compound & symmetry & system & functional & remark & result & experiment \\
\hline
PdSnS & No. 198 & - & the study of doping limits (r2SCAN, against HSE06's band edges) & - & E$_C$ − E$_F$ at the n-type doping limit -2.77 eV; p-type doping limit relative to the valence band maximum -0.18 eV & - \\
LiZnCl$_3$ & No. 36 & - & HSE06+D3 & - & E$_{form}$ -1.64 eV atom⁻¹ & - \\
SrCu$_2$Ga$_3$ & No. 191 & - & r2SCAN+rVV10 & - & magnetization M 0.00 Bohr magnetons per atom & - \\
KNaAg$_2$GeS$_4$ & No. 22 & - & HSE06 & - & computed minimum direct band gap 2.54 eV; computed E$_g$^SOC 2.53 eV & - \\
auricupride (Cu$_3$Au) & - & (111) face & RPBE & on (111), S next to Cu, H to Au and Cu & RPBE energy of H$_2$S fragments coadsorbed on neighboring sites 0.00 eV & - \\
TiGeO$_3$ & No. 148 & - & r2SCAN+U+rVV10 & - & E$_{form}$ -2.45 eV atom⁻¹ & - \\
LiNb$_2$S$_4$ & No. 164 & - & r²SCAN & - & V/N 17.8 Å³/atom & - \\
scandium(III) oxide & No. 167 & no spin & r²SCAN & - & ρ$_{calc}$ 3.92 g cm⁻³; E$_{coh}$ 7.14 eV atom⁻¹ & Sc2O3 (Ia-3): density = 3.864 g/cm³ (powder, given as specific gravity), cohesive energy = 7.07 eV per atom (heats of formation) \\